Computed values

According to DFT-r2SCAN, monoclinic Cl$_{2}$I$_{4}$Rb$_{2}$Ti (No. 12) has an average Ti-site bond length (2 nearest neighbors) of 2.310 angstrom.